r²SCAN run on NaMgScWO6 (space group P21) finished: calculated least direct gap = 4.07 eV
r2SCAN+rVV10 run on MoNSeO7 (space group P1) finished: calculated least direct gap = 1.89 eV
r²SCAN run on La3LuO6 (space group C2/m) finished: calculated least direct gap = 4.01 eV
r²SCAN run on Na2Be2Ni7ScAl12O36 (space group P3) finished: calculated least direct gap = 1.04 eV
HSE06 run on SrCaCoN2 (space group C2/m) finished: calculated least direct gap = 1.99 eV
r2SCAN+rVV10 run on zinc aluminum telluride (ZnAl2Te4) (space group P2) finished: calculated least direct gap = 1.16 eV
r²SCAN run on ScZr3N5 (space group P21/m), non-spin-polarized finished: calculated least direct gap = 0.68 eV
HSE06 run on BiAuO2 (space group C2/m) finished: calculated least direct gap = 0.75 eV